First-principles data

Compound, System, Method, Remark, Result
bare TiN(100), "reaction Mo(cht)(CO)3 → C10H7MoO3* + H* (by C-H scission, on the surface's metal atoms; Mo(cht)(CO)3 = tricarbonyl(cycloheptatriene)molybdenum) at a full inhibitor layer of ethanol (bound by EtOH → C2H5O* + ½ H2; 6.7 per nm²), 1.78 nm² cell", r2SCAN+rVV10, "not checked against measurements; from a constrained structure, not a true saddle; its electronic state is in doubt; other bonds change too", activation barrier relative to the adsorbed state 2.94 eV
Cu(111) (clean surface), "reaction HfCl4 → HfCl3* + Cl* at a full inhibitor layer of hexafluoroacetylacetone (enol) (bound by Hhfac → C5HO2F6* + ½ H2; 2.7 per nm²), lateral cell area 1.48 nm², under 10 Pa of gas", transition-state theory on optB88-vdW//r2SCAN+rVV10, "not checked against measurements; from a constrained structure, not a true saddle; the inhibitors move aside, over an unknown barrier; the top may be a constrained point on the way into the layer; with estimated vibrations", log10(k/s⁻¹) from the adsorbed state at 250 °C 3.4
amorphous HfO2 with 6.7 OH per nm², "reaction O-H* + LaCp3 → O-La(C5H5)2* + CpH (LaCp3 = tris(cyclopentadienyl)lanthanum) at a full inhibitor layer of (dimethylamino)trimethylsilane (bound by SiMe3(NMe2) + H* → SiC3H9* + C2H7N; 2.5 per nm²), less one molecule per cell,, 1.19 nm² cell, gas at 10 Pa", transition-state theory on HSE06-D3(BJ)//r2SCAN+rVV10, not checked against measurements; one patch of a glass that a learned potential made; with estimated vibrations, "Arrhenius Ea of the reaction from the adsorbed state at 250 °C 1.19 eV; log10(k/s⁻¹) from the adsorbed state at 250 °C 1.6; log10 of the back-reaction rate constant in s⁻¹ at 250 °C 7.1; base-10 logarithm of the reactive sticking coefficient, 250 °C -3.5"
W(110) (clean surface), "MoCl5 adsorbed on a full inhibitor layer of (dimethylamino)dimethyl(3,3,3-trifluoropropyl)silane (bound by SiMe2(C2H4CF3)(NMe2) → SiC6H13NF3* + CH3*; 1.3 per nm²), 1.48 nm² of surface per supercell", rev-vdW-DF2//r2SCAN+rVV10, "not checked against measurements; the inhibitors move aside, over an unknown barrier", "adsorption energy of the intact molecule, negative when bound -5.37 eV"
"methylated amorphous SiO2 (a model of SiOCH), with 2.8 Si-CH3 and 1.4 OH per nm², carrying the product of Mo(CO)6 → Mo(CO)5* + CO", "reaction Mo(CO)5* + H2 → Mo(CO)4(H2)* + CO, lateral cell area 1.45 nm², under 10 Pa of gas", transition-state theory on r2SCAN+rVV10, not checked against measurements; one patch of a glass that a learned potential made; the ligand could probably leave far faster unaided; the slab may have a lower form, log10 of the first-order pre-exponential factor for reaction of the adsorbed species in s⁻¹ at 250 °C 14.3; log10(k/s⁻¹) from the adsorbed state at 250 °C 0.7
Ru(0001) (clean surface), "reaction HfCl4 → HfCl3* + Cl* at a full inhibitor layer of butylsilane (bound by SiH3(nBu) → SiC4H10* + H2; 6.3 per nm²), lateral cell area 1.57 nm², under 10 Pa of gas", transition-state theory on optB88-vdW//r2SCAN+rVV10, "not checked against measurements; from a constrained structure, not a true saddle; the inhibitors move aside, over an unknown barrier; the reference layer relaxed to a lower form; with estimated vibrations", "Arrhenius Ea of the reaction from the adsorbed state at 250 °C 5.10 eV; log10(k/s⁻¹) from the adsorbed state at 250 °C -37.2; base-10 logarithm of the reactive sticking coefficient, 250 °C -50.2"
amorphous Al2O3 film surface with an areal OH density of 7.2/nm², "reaction GaCl3 → GaCl2* + Cl* at a full inhibitor layer of aniline (bound by aniline + OH* → C6H6N* + H2O; 4.5 per nm²), 1.11 nm² of surface per supercell", HSE06-D3(BJ)//r2SCAN+rVV10, not checked against measurements; in the adsorbed product the ligand only bridges to the surface; one patch of a glass that a learned potential made; the slab has a lower form, reaction energy from the separated reactants to the adsorbed products -0.09 eV
"Cu2O(100) with 5.6 bridging OH per nm² (a model of copper's native oxide), carrying the product of Mo(cht)(CO)3 → Mo(cht)(CO)2* + CO", "reaction Mo(cht)(CO)2* + H2 → Mo(cht)(CO)2(H2) (which leaves the surface), lateral cell area 1.43 nm², under 10 Pa of gas", transition-state theory on optB88-vdW//r2SCAN+rVV10, not checked against measurements; the reference surface relaxed to a lower form, "Arrhenius Ea of the reaction from the adsorbed state at 250 °C 0.85 eV; log10(k/s⁻¹) from the adsorbed state at 250 °C 3.3; log10 of the back-reaction rate constant in s⁻¹ at 250 °C 9.1; Ea,des of the gaseous product at 250 °C (Arrhenius) 0.72 eV; log10 of the desorption rate constant of the gaseous product in s⁻¹ at 250 °C 10.7; base-10 logarithm of the reactive sticking coefficient, 250 °C -9.0"